With PBEsol, we obtain for Tl2PbBr4 (thallium lead bromide) (C2/m, #12) (uniaxial [100] strain of -1.2%) an average electron effective mass of 0.26 m_e.

With r2SCAN, we obtain for cesium hexafluorotantalate(V) (CsTaF6) (R-3m, #166) (remark: doubtful) an average electron effective mass of 7.33 m_e.

With r2SCAN, we obtain for C14H12F12I2N2 (P-1, #2) (at 2 GPa) (remark: doubtful) an average electron effective mass of 7.17 m_e.

Calculations on K2PdSe2 (Cmc21) with LDA yield an average electron effective mass of 0.59 m_e.